Formula  Space group  System  Functional  Remark  Result  observed
HgMgS2  R3m  -  HSE06@PBE  -  theoretical minimum direct band gap 1.709 eV  -
MnCuS2  R-3m  -  PET-OMat-S (machine-learned potential)  -  bulk modulus B_0 70 GPa  -
LaPdPtGe2  I-4m2  -  HSE06  -  enthalpy of formation -1.02 eV/atom  -
Ga2B3As3Sb2  Imm2  -  r²SCAN  -  ρ 5.591 g cm⁻³; mean distance to the closest neighbouring atom 2.244 angstrom; lattice constant a 3.712 angstrom; unit-cell edge length b 3.757 angstrom; c-axis lattice parameter 27.26 angstrom; average distance from the Ga site to its 4 nearest neighbors 2.473 angstrom  -
rock-salt SnTe  Fm-3m  -  PBEsol  -  enthalpy of formation -0.30 eV/atom  formation enthalpy -14.5 kcal/mol (298 K)
RuCo3NiAg3  P1  P1 order with 47% unlike pairs  PBEsol  -  total magnetic moment per atom 0.76 Bohr magnetons per atom  -
In3Bi6SbAs2  C2/m  -  r²SCAN  -  ρ 8.714 g cm⁻³; mean distance to the closest neighbouring atom 3.038 angstrom; lattice constant a 7.429 angstrom; unit-cell edge length b 12.96 angstrom; c-axis lattice parameter 7.817 angstrom; β angle of the conventional unit cell 108.7 degrees  -
SbAl2NAs2  Imm2  -  PBEsol  -  average DOS within approximately ±0.2 eV of the Fermi level 0.296 states/eV per atom  -
CsSrCaO6I  R3  -  r²SCAN  doubtful: two programs disagree under PBEsol  enthalpy of formation -1.92 eV/atom  -
Sr3Cu2Zn2Sb4  P-3m1  -  PBEsol  -  elastic tensor component C44 3.20 GPa; ν_VRH 0.371  -
InAlTe2  Cm  -  PET-OMAD-S (machine-learned potential)  -  mean atomic volume 29.5 Å3/atom  -
BaAl2HfO6  P4/mmm  -  SevenNet-0 (machine-learned potential)  without LO-TO splitting  highest phonon wavenumber at q = 0 (without LO–TO splitting) 945 1/cm  -